gas-phase oxidative addition WCp2 + PH3 → WH(PH2)Cp2
functional: PW6B95-D3(BJ)//ωB97X-D3(BJ)
remark: the same calculation in ωB97M-V missed its lab check on transition metals' reaction enthalpies; strong spin-orbit coupling is left out
reaction enthalpy at 298 K: -175.3 kJ/mol